Formula  Space group  System  Method  Remark  Result
zirconium titanium silicide ZrTi3Si4  No. 25  -  r2SCAN meta-GGA  -  density of states within about 0.2 eV of the Fermi level 0.403 states/eV per atom
FeCoPd intermetallic  No. 156  -  DFT-LDA  -  density of states within about 0.2 eV of the Fermi level 1.245 states/eV per atom; mean Fermi velocity 2.349 10⁵ m/s; spin polarisation near the Fermi level -73.48 %; largest spin moment on one atom 2.743 μB
CoOPtSe  No. 160  -  DFT (PBEsol)  doubtful  density of states within about 0.2 eV of the Fermi level 0.479 states/eV per atom
CdGeIn2O6  No. 187  at 15 GPa  DFT (PBE)  -  density of states within about 0.2 eV of the Fermi level 0.085 states/eV per atom
CuC6  P6/mmm  on the lattice of AuC6  DFT (PBEsol)  -  density of states within about 0.2 eV of the Fermi level 0.182 states/eV per atom
iridium nickel germanide IrNiGe2  No. 26  -  DFT (PBE)  -  density of states within about 0.2 eV of the Fermi level 0.303 states/eV per atom
copper tin zinc oxide CuSn2ZnO4  No. 99  at 2 GPa  r2SCAN+rVV10  -  density of states within about 0.2 eV of the Fermi level 0.200 states/eV per atom
Sc2ZnPb  P4/mmm  +4.5% uniaxial strain along [100]  DFT-LDA  -  density of states within about 0.2 eV of the Fermi level 0.707 states/eV per atom; mean Fermi velocity 2.944 10⁵ m/s
Sc2Ag5Al intermetallic  No. 166  ε = -3% along [11-20], all other strain components zero  DFT (PBE)  -  density of states within about 0.2 eV of the Fermi level 0.592 states/eV per atom; energy relative to the unstrained cell 8.140 meV/atom; uniaxial stress, positive in tension -4.871 GPa
NiV2 intermetallic  No. 225  -  DFT (PBEsol)  -  density of states within about 0.2 eV of the Fermi level 1.820 states/eV per atom; mean Fermi velocity 2.447 10⁵ m/s; elastic constant C11 201.4 GPa; elastic constant C12 159.1 GPa; elastic constant C44 -7.57 GPa
PtCuSn2 intermetallic  No. 58  -  optB86b-vdW  -  density of states within about 0.2 eV of the Fermi level 0.387 states/eV per atom
CHf2N4Zr3  No. 107  uniaxial strain ε = -1% along [110]  revTPSS  -  density of states within about 0.2 eV of the Fermi level 0.301 states/eV per atom